Within r²SCAN, Zr2TeSe2 (C2/c) is found to have a states at Fermi level with spin-orbit coupling of 0.57 per eV per atom. AuIn2Sr2 (Amm2) was studied in r²SCAN, where its states at Fermi level with spin-orbit coupling equals 0.45 per eV per atom.